CoCu intermetallic (C2/m), R-3m order by r2SCAN -> DOS near E<sub>F</sub> (about ±0.4 eV) 0.579 states/eV per atom, degree of spin polarisation around E<sub>F</sub> -50.73 %, maximum atom-resolved spin moment 1.892 μ_B
yttrium scandium indium nitride YScInN<sub>3</sub> (P-3m1), +1% biaxial strain in the (0001) plane by PET-OMAD-S (machine-learned potential) -> energy relative to the unstrained structure 2.940 meV atom⁻¹, average in-plane stress (tensile positive) 3.680 GPa